First-principles data

TASK gives a C vacancy near the interface of SiO2 on the polar faces of 4H-SiC (model 3) (3.2 Å into the 4H-SiC from interface 2, the C face, (000-1), of 4H-SiC against SiO2, at a site bonded to 4 Si) (remark: one site in one model; shallow levels aren't counted; includes a wider rearrangement of the stack; the carrier is trapped on other atoms nearby; involves a charge that breaks a bond of the interface's own) a most stable defect charge state at the valence-band edge of 4H-SiC of 2 e and a q(E_F = E_C), 4H-SiC of -2 e.